Simulation summary

FeNiPt3 (C2/c) was studied in r2SCAN, where its mean Fe Bader volume equals 9.6 Å^3, its mean Ni Bader volume equals 10.3 Å^3 and its mean Pt Bader volume equals 16.6 Å^3.
ScHf2Ag (Pmma) was studied in r2SCAN, where its mean Sc Bader volume equals 12.8 Å^3, its mean Hf Bader volume equals 22.8 Å^3 and its mean Ag Bader volume equals 26.3 Å^3.
Within r2SCAN, orthorhombic FeCo₃Ge (Cmcm, no. 63) is found to have a mean Fe Bader volume of 10.3 Å^3, a mean Co Bader volume of 11.2 Å^3 and a mean Ge Bader volume of 13.3 Å^3.
Within r2SCAN, La2CoSn4 (Amm2) is found to have a mean La Bader volume of 24.1 Å^3, a mean Co Bader volume of 16.6 Å^3 and a mean Sn Bader volume of 30.3 Å^3.
Within r2SCAN, orthorhombic DyRuB₂ (Pnma, no. 62) is found to have a mean Dy Bader volume of 14.3 Å^3, a mean Ru Bader volume of 16.8 Å^3 and a mean B Bader volume of 9.2 Å^3.
Within r2SCAN+rVV10, orthorhombic BaLaAuTe₂Se (Cmcm, no. 63) is found to have a mean Ba Bader volume of 27.8 Å^3, a mean La Bader volume of 22.2 Å^3, a mean Au Bader volume of 26.2 Å^3, a mean Te Bader volume of 40.9 Å^3 and a mean Se Bader volume of 30.3 Å^3.
hexagonal Y₆PtSn₂ (P-62m, no. 189) was studied in r2SCAN, where its mean Y Bader volume equals 20.0 Å^3, its mean Pt Bader volume equals 42.4 Å^3 and its mean Sn Bader volume equals 44.5 Å^3.
monoclinic Ba₂VF₆ (P2₁/c, no. 14) was studied in r2SCAN+U, where its mean Ba Bader volume equals 23.9 Å^3, its mean V Bader volume equals 10.0 Å^3 and its mean F Bader volume equals 15.8 Å^3.
Bi16Te3 (R-3m) was studied in r2SCAN+rVV10, where its mean Bi Bader volume equals 34.6 Å^3 and its mean Te Bader volume equals 38.7 Å^3.
monoclinic Mn₂O₃F (C2, no. 5) was studied in r2SCAN+U, where its mean Mn Bader volume equals 7.2 Å^3, its mean O Bader volume equals 11.5 Å^3 and its mean F Bader volume equals 11.1 Å^3.
C15H17AgN2O2S (P-1) was studied in r2SCAN+rVV10, where its mean Ag Bader volume equals 26.2 Å^3, its mean C Bader volume equals 10.0 Å^3, its mean O Bader volume equals 17.0 Å^3, its mean N Bader volume equals 12.6 Å^3, its mean H Bader volume equals 6.5 Å^3 and its mean S Bader volume equals 5.6 Å^3.
tetragonal BaY₂Mg₃ (P4/mmm, no. 123) was studied in r2SCAN, where its mean Ba Bader volume equals 34.6 Å^3, its mean Y Bader volume equals 25.0 Å^3 and its mean Mg Bader volume equals 35.1 Å^3.
Within r2SCAN, tetragonal Nb₂CoIr₉ (P4/mmm, no. 123) is found to have a mean Nb Bader volume of 10.8 Å^3, a mean Co Bader volume of 9.6 Å^3 and a mean Ir Bader volume of 15.8 Å^3.
hexagonal Zr₂VB₆ (P6/mmm, no. 191) was studied in r2SCAN, where its mean Zr Bader volume equals 11.4 Å^3, its mean V Bader volume equals 9.5 Å^3 and its mean B Bader volume equals 9.0 Å^3.
tetragonal Ca₄PdIn₃ (P4/mmm, no. 123) was studied in r2SCAN, where its mean Ca Bader volume equals 15.0 Å^3, its mean Pd Bader volume equals 33.3 Å^3 and its mean In Bader volume equals 39.4 Å^3.
Within r2SCAN, ScPd4In (C2/m) is found to have a mean Sc Bader volume of 10.1 Å^3, a mean Pd Bader volume of 18.1 Å^3 and a mean In Bader volume of 16.1 Å^3.
Sr2CaPd6Pt3 (R-3m) was studied in r2SCAN, where its mean Sr Bader volume equals 17.2 Å^3, its mean Ca Bader volume equals 13.8 Å^3, its mean Pd Bader volume equals 19.2 Å^3 and its mean Pt Bader volume equals 21.6 Å^3.
trigonal V₆C₅ was studied in r2SCAN, where its mean V Bader volume equals 8.7 Å^3 and its mean C Bader volume equals 10.9 Å^3.
Within r2SCAN+rVV10, monoclinic FeTc₂O₈ (C2/m, no. 12) is found to have a mean Fe Bader volume of 7.9 Å^3, a mean Tc Bader volume of 10.9 Å^3 and a mean O Bader volume of 15.8 Å^3.
Within r2SCAN+rVV10, tetragonal LaSbOSe₂ (P4/nmm, no. 129) is found to have a mean La Bader volume of 19.6 Å^3, a mean Sb Bader volume of 23.6 Å^3, a mean O Bader volume of 12.9 Å^3 and a mean Se Bader volume of 31.8 Å^3.
(NH4)2PO2NH2S (P-1) was studied in r2SCAN+rVV10, where its mean P Bader volume equals 4.7 Å^3, its mean O Bader volume equals 18.0 Å^3, its mean N Bader volume equals 17.4 Å^3, its mean H Bader volume equals 2.8 Å^3 and its mean S Bader volume equals 34.6 Å^3.
AcZn3N3 (P63/m) was studied in r2SCAN, where its mean Zn Bader volume equals 13.9 Å^3, its mean Ac Bader volume equals 21.0 Å^3 and its mean N Bader volume equals 14.8 Å^3.
Within r2SCAN, orthorhombic Ca₂AuGa₅ (Cmcm, no. 63) is found to have a mean Ca Bader volume of 14.1 Å^3, a mean Au Bader volume of 32.1 Å^3 and a mean Ga Bader volume of 20.5 Å^3.
triclinic C₁₆H₁₉BrO₃ (P-1, no. 2) was studied in r2SCAN+rVV10, where its mean C Bader volume equals 8.6 Å^3, its mean H Bader volume equals 6.8 Å^3, its mean O Bader volume equals 15.1 Å^3 and its mean Br Bader volume equals 36.0 Å^3.